DFT results

* Sb2Te3 (space group Pnma, #62): rVV10 highest zone-centre vibration of the computed cell 158.6 cm⁻¹, hole mass (harmonic mean over directions) 1.047 m_e; vs measured: Sb2Te3 (R-3m): hole mass = 0.34 m_e (300 K)
* AgKC2N2 (space group C2/m, #12): DFT-PBEsol highest zone-centre vibration of the computed cell 2168 cm⁻¹
* ZnCdAl4O8 (space group C2/m): hybrid DFT (HSE06) highest zone-centre vibration of the computed cell 750.3 cm⁻¹
* ordered BeSe0.25S0.75 (space group Amm2, #38): DFT-PBEsol highest zone-centre vibration of the computed cell 610.8 cm⁻¹, energy of mixing from BeS and BeSe in the P42/mnm structure 10.30 meV/atom
* Sn4Sr4AsP3 (space group Cm, #8): DFT-PBEsol highest zone-centre vibration of the computed cell 341.8 cm⁻¹, energy of mixing from SrSnAs and SrSnP in the Cmcm structure 2.277 meV/atom
* K2MgBrClI2 (space group Immm): hybrid DFT (HSE06) highest zone-centre vibration of the computed cell 252.6 cm⁻¹
* InCuMgS3 (space group Cm, #8): DFT (r2SCAN) highest zone-centre vibration of the computed cell 365.5 cm⁻¹
* ZnCaBaCs2Se4 (space group Cm, #8): DFT (r2SCAN) highest zone-centre vibration of the computed cell 262.1 cm⁻¹, energy of mixing from Cs2BaZn2Se4 and Cs2BaCa2Se4 in the C2/m structure 9.224 meV/atom
* Rb3CsTeHI (space group Imm2, #44): DFT (r2SCAN) highest zone-centre vibration of the computed cell 712.2 cm⁻¹, energy of mixing from Cs4TeHI and Rb4TeHI in the I4mm structure 20.08 meV/atom
* Au3Na2KSbAs (space group R3m, #160): hybrid DFT (HSE06) highest zone-centre vibration of the computed cell 224.1 cm⁻¹, energy of mixing from KNa2Au3As2 and KNa2Au3Sb2 in the R-3m structure 3.620 meV/atom
* Sn (space group Cmce, #64): CHGNet 0.3.0 (machine-learned potential) (remark: doubtful: it relaxed to a cell whose proportions differ from the given one's by over 8%) highest zone-centre vibration of the computed cell 86.02 cm⁻¹
* GaPt2Sr2 (space group C2/m, #12): MACE-MPA-0 (machine-learned potential) highest zone-centre vibration of the computed cell 171.7 cm⁻¹
* AlGaIn2AsP3 (space group Cm, #8): DFT-PBEsol highest zone-centre vibration of the computed cell 404.4 cm⁻¹, energy of mixing from In2GaAlAs4 and In2GaAlP4 in the Cm structure 1.278 meV/atom
* NbTa3N4O4 (space group P1, #1): DFT-PBEsol highest zone-centre vibration of the computed cell 820.6 cm⁻¹, energy of mixing from TaNO and NbNO in the P21/c structure 0.064 meV/atom
* Ga4InAgTe3SSe4 (space group Cm, #8): hybrid DFT (HSE06) highest zone-centre vibration of the computed cell 311.8 cm⁻¹, energy of mixing from AgInGa4S4Se4 and AgInGa4Te4Se4 in the P-42m structure 3.43 meV/atom
* NbBaNO2 (space group P4mm, #99): SevenNet-0 (machine-learned potential) highest zone-centre vibration of the computed cell 875.7 cm⁻¹
* SiP (space group Cm, #8): r2SCAN+rVV10 highest zone-centre vibration of the computed cell 548.0 cm⁻¹
* ordered Ba0.5Ca0.5Se (space group R-3m, #166): DFT (r2SCAN) highest zone-centre vibration of the computed cell 206.6 cm⁻¹
* Fe2AlGe (space group P4/mmm): MACE-MPA-0 (machine-learned potential) highest zone-centre vibration of the computed cell 367.8 cm⁻¹, energy of mixing from FeAl and FeGe in the Pm-3m structure -50.82 meV/atom
* Zr3TiN4O2 (space group Amm2): r2SCAN+D3(BJ)-ATM highest zone-centre vibration of the computed cell 859.4 cm⁻¹, energy of mixing from Zr2N2O and Ti2N2O in the I4/mmm structure 24.59 meV/atom
* Ga2Ag2SSe3 (space group C2, #5): HISS highest zone-centre vibration of the computed cell 357.7 cm⁻¹
* In2Al3P4Sb (space group P1, #1): hybrid DFT (HSE06) highest zone-centre vibration of the computed cell 433.2 cm⁻¹, energy of mixing from In5P4Sb and Al5P4Sb in the I-4 structure 4.643 meV/atom
* OsHBr6 (space group C2/m, #12), under 4 GPa pressure: r2SCAN+D3(BJ) highest zone-centre vibration of the computed cell 1051 cm⁻¹, largest spin moment on one atom 1.534 μB
* ordered Ge0.25Sn0.75 (space group Cmme, #67): MACE-MPA-0 (machine-learned potential) highest zone-centre vibration of the computed cell 199.0 cm⁻¹